According to LAK on r2SCAN geometries, an In atom (bonded to 6 O; 2.78 Å from the defect) at interstitial H (charge +1; as a hydroxyl; nearest metals Zn at 2.4 Å, In at 2.6 Å, In at 2.7 Å, In at 2.8 Å and Zn at 2.8 Å) in amorphous ternary oxide containing indium and zinc in a mole ratio of 5 to 1 (remark: such values missed their lab check, which had only other elements; a learned potential made the glass) has a ¹¹⁵In quadrupolar coupling constant C_Q of -251 MHz.